DFT results

With HSE06 with spin-orbit coupling where it matters, at 300 K, we obtain for monoclinic SnBaS₂ (space group P2₁/c) a HSE06 electron DOS mass of 0.83 m_e.
Calculations on ZrAuCd (space group P63/mmc) with phonons alone in r²SCAN, at 300 K yield an electronic mean free path ℓ at room temperature calculated with r²SCAN of 5.3 nm.